First-principles data

Crystal & Symmetry & System & Theory & Remark & Fermi contact hyperfine coupling a$_{iso}$ of ¹⁷O [MHz] & Anisotropic ¹⁷O hyperfine coupling constant b (A∥ = a + 2b) [MHz] & C$_Q$(¹⁷O) [MHz] & N↑ − N↓ in the atom's Voronoi cell [electrons] \\
\hline
orthorhombic hafnium dioxide & Pca2$_1$ & nearest-neighbor C$_{O}$–C$_{O}$ pair, charge +1, spin 1/2, on the O site with 4 Hf at a mean 2.18 Å and the O site with 4 Hf at a mean 2.18 Å, about C1 symmetry, nucleus: O with 4 Hf at 2.11 to 2.33 Å, 3.48 Å from the atom with the most spin & DD-PBE0 on HSE06 geometries & the electron may be partly the host's own & -13.3 & -3.60 & -1.29 & 0.028 \\